First-principles data

Crystal  Symmetry  System  Functional  Remark  Result
Cu2HgSiTe3Se  Cm  -  HSE06  -  ΔHf -0.28 eV/atom
La3SbSe2  Immm, no. 71  -  PBEsol  -  density 6.56 g cm⁻³; E_compound − E_competing phases 10 meV per atom; density of states at the Fermi level 0.51 per eV per atom
SnLaF7  P21/c, no. 14  -  r2SCAN  -  G 25 GPa; Young's modulus 61 GPa
NiBiO3  P-1, no. 2  -  HSE06, on the structure from r2SCAN+U, of the electrons alone, at long wavelengths  -  birefringence Δn 0.175; index of refraction (n) 2.586
Bi2TmO4Cl  P4/mmm, no. 123  -  HSE06  4f levels left out  calculated electronic band gap 2.42 eV
Ni5B3  I4/mcm, no. 140  -  r2SCAN  -  G 98 GPa; Young's modulus 262 GPa
Sc4GeTe3  R-3m  -  r2SCAN+rVV10  -  G 42 GPa; Young's modulus 105 GPa
ZnGaAlS4  I-4  -  r2SCAN  -  density 3.29 g cm⁻³; E_compound − E_competing phases 3 meV per atom; cohesion energy 3.86 eV/atom
WAl2O6  P42/mnm, no. 136  -  HSE06  -  calculated electronic band gap 3.05 eV
In5As3S3  Pmm2, no. 25  (100) surface  r2SCAN+rVV10  -  specific surface energy 0.60 J m⁻²
Pd8GeTe2  R-3c  no spin  r2SCAN  -  calculated electronic band gap 0.00 eV
CdLiKTe2  I-4m2, no. 119  -  r2SCAN+rVV10  -  density 4.48 g cm⁻³; E_compound − E_competing phases -23 meV per atom; cohesion energy 2.77 eV/atom
ZnAg2SiTe3S  Cm, no. 8  -  r2SCANh  -  calculated electronic band gap 1.04 eV
NbScGe  P4/nmm, no. 129  -  PBEsol  -  calculated electronic band gap 0.00 eV
stannite-type SnMgCu2S4  -  temperature: 300, mass of: S, mass: 103.3  Boltzmann equation in r2SCAN, with S's mass set to 103.3  -  relative coherence contribution to the lattice thermal conductivity at room temperature (BTE, r2SCAN, one element's mass changed) 2.02 %; four-phonon contribution to the total scattering rate of heat-carrying phonons at room temperature with one element's mass modified (BTE, r2SCAN) 17.3 %; Λ50 at room temperature (phonon BTE, r2SCAN, mass of one element changed) 107.0 nm; BTE-calculated LTC along the a axis at room temperature using r2SCAN with one element assigned a different mass 5.86 W/(m·K); b-axis lattice thermal conductivity at room temperature (BTE, r2SCAN) with the atomic mass of one element changed 5.86 W/(m·K); κL along c at room temperature (r2SCAN BTE, mass of one atomic species changed) 4.76 W/(m·K)
ScGd3O6  Cmc21, no. 36  -  r2SCAN+rVV10  the magnetic order is undecided  total magnetic moment per atom 0.00 μB/atom
InMg2CuS4  I-42m, no. 121  -  HSEsol  -  calculated Eg^dir 2.45 eV; bandgap calculated with spin–orbit coupling (SOC) 2.44 eV; density 3.42 g cm⁻³; E_compound − E_competing phases 40 meV per atom
Ca2Ge7O16  P-4b2, no. 117  -  r2SCANh  -  electronic part of the relative permittivity (εel) 3.17; lowest zone-centre optical mode frequency 44 cm⁻¹; top of the phonon spectrum at Γ with the LO–TO correction applied 904 cm⁻¹
stannite CdAg2GeSe4  I-42m, no. 121  -  r2SCAN+rVV10  -  density 5.72 g cm⁻³; E_compound − E_competing phases 21 meV per atom; cohesion energy 3.15 eV/atom
MgZn3O4  Pmn21  (120) surface  r2SCAN  -  specific surface energy 1.24 J m⁻²
BiPt2Te3  P3m1  -  r2SCAN+rVV10  -  ΔHf -0.40 eV/atom
Th2S3-type Ti2O3  -  -  r2SCAN with independent particles and HSE06's gap, where absorption reaches 1 per μm  by direct transitions alone, 0.17 eV above the indirect gap  photon energy at which the absorption coefficient reaches 1 μm⁻¹ 1.06 eV
Ni2Hf  I4/mmm, no. 139  -  r2SCAN  -  current spin polarisation (positive for majority spin) 0.00 %; minimum plasma frequency over all directions 3.23 eV; largest principal plasma frequency 5.25 eV; bulk resistivity times mean free path, ρ0λ 9.5 10⁻¹⁶ Ω m²; resistivity–mean free path product along the most favorable axis 7.5 10⁻¹⁶ Ω m²; ρλ along the worst axis 20.2 10⁻¹⁶ Ω m²
C-type AlP3O9  Cc  -  r2SCAN  -  total magnetic moment per atom 0.00 μB/atom
AgLaOTe  P4/nmm, no. 129  temperature: 900, bands: hse06, carriers: holes, doping: 19  strained cells' stresses (r2SCAN)  -  AMSET input longitudinal modulus 112 GPa
Ag3NSeO3  R3c, no. 161  -  HSE06  -  calculated electronic band gap 1.82 eV
Zr5C3N2  R-3m, no. 166  -  r2SCAN  -  ΔHf -1.43 eV/atom
CaZn2Te3  Cc  -  r2SCAN+rVV10  -  ΔHf -0.83 eV/atom
Sr2Ag5Ga5  Pmmm  -  linear response in r2SCAN  -  total EPC strength 0.65
Pt6Cd2B  Fm-3m  -  r2SCAN  -  compression modulus 209 GPa
Ir3Ba4O10  P21/c, no. 14  -  r2SCAN  the magnetic order is undecided  total magnetic moment per atom 0.06 μB/atom
PdP2O6  Pmna, no. 53  -  r2SCAN+rVV10  -  ΔHf -1.90 eV/atom